DFT results

Crystal; System; Functional; Remark; Thermodynamic energy threshold E_thr at 0 K [eV]
F⁻ + Si(OH)⁺ ion-pair channel of gas-phase SiF(OH) under electron impact; -; ωB97M-V//ωB97X-D3(BJ); not checked against measurements; 9.68
gas-phase ion-pair formation e⁻ + Mo(EtCp)(CO)2(NO) → Mo(CO)2(NO)⁺ + EtCp⁻ + e⁻; -; ωB97M-V//ωB97X-D3(BJ); not checked against measurements; 10.02
gas-phase dissociative electron attachment e⁻ + Et2S → CH3CH2S⁻ + C2H5; parent molecule: diethyl sulfide; r2SCAN-D4//ωB97X-D3(BJ); not checked against measurements; 0.97
gas-phase dissociative ionization e⁻ + Mo(EtCp)(CO)2(NO) → Mo(EtCp)(CO)2 + NO⁺ + 2 e⁻; -; B2GP-PLYP-D3(BJ)//ωB97X-D3(BJ); not checked against measurements; 13.34
the gas-phase dissociative ionization e⁻ + ZrBr3 → ZrBr2⁺ + Br + 2 e⁻; -; CCSD(T)//ωB97X-D3(BJ); not checked against measurements; 11.75
Cl⁻ + Al(OH)2⁺ ion-pair channel of gas-phase AlCl(OH)2 under electron impact; -; B2GP-PLYP-D3(BJ)//ωB97X-D3(BJ); "not checked against measurements; a structure keeps a stray imaginary mode"; 8.76
gas-phase ion-pair formation e⁻ + Ru(allyl)I → RuI⁻ + allyl⁺ + e⁻; -; CCSD(T)//ωB97X-D3(BJ); not checked against measurements; 9.67
the gas-phase ion-pair formation e⁻ + SiH2(CF3) → SiH2⁺ + CF3⁻ + e⁻; -; r2SCAN-D4//ωB97X-D3(BJ); not checked against measurements; 10.13